1. Sc$_5$OsZn$_4$ in R$\bar{3}$m, spin-orbit: if heavy: the Boltzmann equation for a metal (on r2SCAN's electron-phonon coupling, with PBEsol's spin-orbit correction) intrinsic (phonon-limited) resistivity ρ at 300 K 29.42 μΩ-cm, r2SCAN electron-phonon resistivity at 300 K in the lowest-resistivity direction, including any SOC correction 28.57 μΩ-cm, ratio of worst-direction to best-direction resistivity in r2SCAN, after any SOC correction 1.09, electron MFP at 300 K 5.6 nm, Drude momentum relaxation time of electrons at 300 K in r2SCAN, with any spin-orbit coupling correction included 12.7 fs, line resistivity at 8 nm linewidth and 300 K (square cross-section, r2SCAN with any spin-orbit coupling correction) 48.8 μΩ-cm
2. Na$_4$SnO$_3$ in Cc: HSEsol (remark: without LO-TO splitting) highest optical phonon frequency at Γ 621 cm^-1
3. Y$_3$MgN in Pm$\bar{3}$m: r2SCAN with the coupling to phonons r2SCAN electronic specific heat coefficient γ, including any spin-orbit correction 9.13 mJ/(mol K²)
4. Na$_4$Ni$_5$O$_{10}$ in P$\bar{1}$: r2SCAN+U with the gap of HSE06, with independent particles imaginary part of the film's refractive index at 193 nm 1.22, film RI at 193 nm 1.39
5. Cu2ZnSiTe2S2 in C2: r2SCAN's bands fitted to HSE06's (with spin-orbit coupling) E$_{CBM}$ − E$_{VBM}$ of the bands used (HSE06+SOC) 1.71 eV
6. Cu2Cd3(AsO4)4 in P1: r2SCAN+U mean atomic volume 13.9 Å³ per atom
7. Zr$_4$TaN$_4$ in I4/m: Eliashberg theory (on r2SCAN's linear response, with PBEsol's spin-orbit correction) r2SCAN electronic specific heat coefficient γ, including any spin-orbit correction 8.63 mJ/(mol K²), anisotropic Migdal–Eliashberg critical temperature T$_c$ (r²SCAN, SOC-corrected where applicable) 1.4 K, electron-phonon interaction constant λ 0.46, superconducting critical temperature T$_c$ from the isotropic Eliashberg equations 1.4 K, defect-free London length λ$_L$ calculated with r2SCAN, including the spin-orbit correction if any 69 nm, intrinsic coherence length ξ$_0$ (r²SCAN, SOC-corrected where applicable) 320 nm
8. LiCu$_2$O$_2$ in Pnma, gap: own, wavelength: 365, period: 100, width: 30, height: 150: r2SCAN with the gap of VASP's r2SCAN+rVV10, with independent particles film RI at 365 nm 2.50, imaginary part of the film's refractive index at 365 nm 1.17
9. ZrVSi in P4/nmm: r2SCAN+D4 ΔH$_f$ -0.82 eV/atom
10. chalcopyrite lithium gallium telluride in I$\bar{4}$2d: HSE06+D3 magnetization M 0.00 μ_B/atom
11. zirconium tin carbide MAX phase in P6$_3$/mmc: r2SCAN, Reuss's bound at 300 K r2SCAN Reuss-averaged bulk modulus at 300 K 131.3 GPa
12. SrLa4Si3O13 in P63: r2SCAN with the gap of HSE06, with independent particles highest principal refractive index n$_{max}$ (λ → ∞) 1.82, single-oscillator energy E$_0$ 11.6 eV
13. bytízite (Cu$_3$SbSe$_3$): HSE06+D3 highest Γ-point phonon frequency without LO–TO splitting (HSE06) 248 cm^-1, dS/dΩ of the strongest Raman line with ω > 50 cm⁻¹ (HSE06) 7737.0 10⁻⁹ per cm and steradian, fraction of the total integrated Raman intensity in the strongest peak (HSE06) 21 %, sum of HSE06 scattering efficiencies of all Raman peaks above 50 cm⁻¹ excluding longitudinal optical phonons 36934.1 10⁻⁹ per cm and steradian
14. InSnS$_3$ in R$\bar{3}$: r2SCAN+rVV10 ΔH$_f$ -0.52 eV/atom
15. ScGaO$_3$ in Pna2$_1$: r2SCAN+rVV10 magnetization M 0.00 μ_B/atom
16. HfGeO4 in I41/a: r2SCAN with independent particles and HSE06's gap, where absorption reaches 1 per μm (remark: by direct transitions alone, 0.23 eV above the indirect gap) absorption onset (α = 1 μm⁻¹) 6.44 eV
17. CePt$_2$B$_2$C in I4/mmm: r2SCAN+rVV10 ρ 11.91 g/cc, E$_{hull}$ (compound itself excluded from the hull) 3 meV/atom, crystal binding energy relative to isolated atoms 6.86 eV/atom, N(E$_F$) 0.47 per eV per atom
18. Ti$_4$MoC$_5$ in P6$_3$/mmc: r2SCAN, quasi-harmonic to first order mean linear thermal expansion coefficient at 300 K from r2SCAN 5.6 ×10⁻⁶ K⁻¹, linear thermal expansivity α averaged from 300 K to 1000 K using the r2SCAN meta-GGA 7.09 ×10⁻⁶ K⁻¹, average Grüneisen parameter at 300 K (r2SCAN) 1.66, r2SCAN thermal pressure coefficient at 300 K 4.65 MPa/K
19. full-Heusler Ni$_2$NbGa, (110) slab, non-spin-polarized: r2SCAN surface energy per unit area 1.99 J/m²
20. Li2Mn3(BO3)3 in P-1: r2SCAN+U B$_0$ 82 GPa
21. CdGa$_4$As$_4$S in R3m, temperature: 300, mass of: Cd, mass: 69.2: Boltzmann equation in r2SCAN+rVV10, with Cd's mass set to 69.2 directionally averaged κ$_L$ at 300 K from the r2SCAN phonon BTE with one element's mass altered 19.30 W/mK, lattice thermal conductivity along the most conductive direction at 300 K (BTE, r2SCAN, atomic mass of one element changed) 22.44 W/mK, minimum over directions of the lattice thermal conductivity κ$_l$ at 300 K from r2SCAN Boltzmann transport with mass substitution on one element 13.01 W/mK, κ$_L$,max/κ$_L$,min at 300 K (r²SCAN, BTE, mass of one element modified) 1.72, r2SCAN BTE isotope-pure κ$_{ph}$ at T = 300 K, averaged over directions, with one element assigned a different mass 19.68 W/mK, average phonon linewidth-to-frequency ratio at 300 K from the r2SCAN Boltzmann transport equation with the mass of one element modified 0.83 %
22. Ag2HgSnTe2S2 in C2: r2SCAN+rVV10 ρ 6.29 g/cc, E$_{hull}$ (compound itself excluded from the hull) 59 meV/atom, crystal binding energy relative to isolated atoms 2.92 eV/atom
23. Sn$_2$Te$_3$ in C2/m: r2SCAN+rVV10 mean atomic volume 39.8 Å³ per atom
24. Nb$_3$Pd in Cmmm: r2SCAN bandwidth of hyperbolic dispersion 0.00 eV, metric chroma (C*) 6, CIE L* 84.1, color coordinate a* 2, b* component in CIE L*a*b* color space 6, minimum principal-axis plasma energy ħω_p,min 4.65 eV
25. Ca$_2$Ni$_3$O$_8$ in C2/m: r2SCAN magnetization M 0.00 μ_B/atom
26. MgIn$_2$GeN$_4$ in I$\bar{4}$2m: perturbation theory (r2SCAN) ε$_∞$ (AMSET input) 6.0
27. anti-Ruddlesden-Popper Sr4Sb2O in I4/mmm: r2SCAN+rVV10 modulus of rigidity (G) 32 GPa, tensile modulus 78 GPa
28. La$_2$Sn$_2$O$_7$ (lanthanum stannate) in Fd$\bar{3}$m, temperature: 300: r2SCAN largest eigenvalue of κ$_{lat}$ (r2SCAN, phonon BTE, T = 300 K) 7.46 W/mK, directionally averaged lattice thermal conductivity κ$_l$ at 300 K for a monoisotopic composition (Peierls–Boltzmann equation, r2SCAN) 7.48 W/mK, four-phonon contribution to the total scattering rate of heat-carrying phonons at 300 K (BTE, r2SCAN) 5.1 %, phonon MFP at 50% of cumulative κ$_L$ at 300 K from the Boltzmann transport equation with r2SCAN 120.5 nm, phononic thermal conductivity κ$_{ph}$ parallel to the crystallographic a axis at 300 K from the BTE at the r2SCAN level 7.46 W/mK, κ$_{ph}$(300 K) parallel to b from the Peierls–Boltzmann equation at the r²SCAN level 7.46 W/mK
29. CaF2 in Fm-3m, (331) surface: r2SCAN surface energy per unit area 0.65 J/m²; vs experiment: CaF2 (Fm-3m): surface energy 0.45 J/m² (298 K)
30. Sr2La2MgSn3O12 in P1, temperature: 300, mass of: Sn, mass: 47.9: Boltzmann equation in r2SCAN, with Sn's mass set to 47.9 directionally averaged κ$_L$ at 300 K from the r2SCAN phonon BTE with one element's mass altered 4.18 W/mK, lattice thermal conductivity along the most conductive direction at 300 K (BTE, r2SCAN, atomic mass of one element changed) 4.39 W/mK, minimum over directions of the lattice thermal conductivity κ$_l$ at 300 K from r2SCAN Boltzmann transport with mass substitution on one element 3.87 W/mK, κ$_L$,max/κ$_L$,min at 300 K (r²SCAN, BTE, mass of one element modified) 1.14, r2SCAN BTE isotope-pure κ$_{ph}$ at T = 300 K, averaged over directions, with one element assigned a different mass 4.19 W/mK, average phonon linewidth-to-frequency ratio at 300 K from the r2SCAN Boltzmann transport equation with the mass of one element modified 2.68 %
31. Tl$_4$SiS$_4$ in Cc: DD-r2SCANH with spin-orbit coupling computed band gap E$_g$ 2.51 eV; vs experiment: Tl4SiS4 (phase not stated): band gap 2.2 eV
32. YTe5 in Cmcm: r2SCAN+D4 mean atomic volume 36.5 Å³ per atom